First-principles data

r2SCAN+rVV10 run on a free-standing (001) film of 6 cation layers cut from polar orthorhombic (Pca21) ZrO2, polar axis c, with 1 H2O taken up on each face per 27 Å² cell, faces named by its polarization as cut (remark: not checked against measurements; the film left that phase as it relaxed, and what it became depends on the search) finished: surface excess energy per unit area relative to the parent crystal and gaseous H2O at 0 K, averaged over both sides = 0.659 J/m^2, energy with respect to the bulk monoclinic (P21/c) phase and isolated H2O at 0 K = 217.8 meV per cation
HSE06 on r2SCAN+rVV10 geometries run on a free-standing (101) film of 8 cation layers cut from polar orthorhombic (Pca21) HfO2, polar axis c, at -3% biaxial strain, bare, faces named by its polarization as cut (remark: not checked against measurements; the film left that phase as it relaxed, and what it became depends on the search) finished: surface excess energy per unit area, averaged over both sides and referenced to the equally strained crystal = 1.645 J/m^2, energy relative to the unstrained bulk monoclinic (P21/c) phase = 599.7 meV per cation, E_vac at the face with positive polarisation charge referenced to E_vac at the face with negative polarisation charge = 0.00 eV
HSE06 on r2SCAN+rVV10 geometries run on free-standing (201) slab of antipolar orthorhombic (Pbca) Hf0.5Zr0.5O2 with 3 cation layers, indexed on a 10.0 × 5.2 × 5.1 Å cell, Hf and Zr in alternate planes, bare (remark: not checked against measurements; the film left that phase as it relaxed, and what it became depends on the search) finished: surface excess energy per unit area relative to the parent crystal, averaged over both sides = 1.324 J/m^2, total energy relative to the bulk m-phase (P21/c) = 1083.3 meV per cation, magnitude of the vacuum-level step across the film = 0.03 eV